Task: estimate the PW91 result for ordered Cs0.5Li1.5S (P-3m1, no. 164) ((0001)-plane biaxial strain: +2%, cell clamped out of plane).
Answer: hole mass (harmonic mean over directions) 3.023 m_e